DFT results

## TaNb₃As₄ (Cm)
r2SCAN meta-GGA results
E_form: -0.76 eV/atom